[DFT (r2SCAN)] diamond-cubic Ge [Fd-3m], S on Ge's site next to interstitial O, at the measured lattice, charge +1, Cs symmetry, atom: the defect's O, with 2 Ge as neighbours (remark: the cell may be too small): on-site force constant (stiffest axis, with all other atoms held) = 37.5 eV/Å², on-site force constant (middle axis, with all other atoms held) = 7.84 eV/Å², on-site force constant (softest axis, with all other atoms held) = 0.81 eV/Å²
[DFT (r2SCAN)] 4H-SiC [P6₃mc, #186], pair made of Ga substituting for Si and interstitial O, 4H polytype, charge 0, Cs symmetry, atom: the defect's O, with 1 C, 1 Si and 1 Ga as neighbours: on-site force constant (stiffest axis, with all other atoms held) = 54.0 eV/Å², on-site force constant (middle axis, with all other atoms held) = 22.3 eV/Å², on-site force constant (softest axis, with all other atoms held) = 4.77 eV/Å²